CH$_3$O* → HCHO* + H* on Al/Co-terminated CoAl(110) by harmonic transition-state theory on RPBE//rev-vdW-DF2 -> log10 of the forward rate constant in s⁻¹ (200 °C) 5.0, log10 of the forward rate constant in s⁻¹ (300 °C) 6.4, log10 of the forward rate constant in s⁻¹ (400 °C) 7.3, log10 of the backward rate constant in s⁻¹ (300 °C, per site at unit coverages) 5.0
charge-compensated Be-doped HfO$_2$, space group Pbcn (No. 60), 3.12% cation-site doping, 1.56% of O sites vacant, σ = 0, single SQS configuration, Hf$_{31}$BeO$_{63}$ by r2SCAN (remark: not checked against measurements) -> energy relative to the polar Pca21 phase 22.9 meV per formula unit